Computed values

DFT (r2SCAN) gives Rb2Zn3GeP4 (C222, no. 21) a magnetization M of 0.0 μB per atom.